DFT results

Within r2SCAN meta-GGA, Si-site B complexed with H in the vicinity of the Si(001)–HfO$_{2}$ interface (0.0 Å into amorphous HfO$_{2}$ from interface 1, the upper Si(001) face against HfO$_{2}$) (remark: one site in one model; the passivant doesn't stay bonded at the defect; includes a wider rearrangement of the stack; the same calculation in HSE06 missed its lab check) is found to have a transition level above valence band of Si (+2/0) of 0.28 eV.